At the LAK on r2SCAN geometries level, a Zn atom (bonded to 4 O; 3.57 Å from the defect) at an O vacancy holding one H (charge +1; as H on metal; the missing O was bonded to 2 Ga and 1 Zn; nearest metals Ga at 1.9 Å, Zn at 2.7 Å, Ga at 3.1 Å, Zn at 3.2 Å and Ga at 3.3 Å) in amorphous InGaZnO4 of low density (5.24 g/cm³) (remark: such values missed their lab check; a learned potential made the glass) shows a ⁶⁷Zn NMR quadrupolar coupling parameter C_Q of 23.8 MHz.